crystal; symmetry; method; remark; highest-frequency Γ mode without LO–TO splitting [1/cm]
InK2I5; C2; PET-MAD-S 1.6 (machine-learned potential); without LO-TO splitting; 178
Ga5P2As3; I-4m2; PBEsol; without LO-TO splitting; 356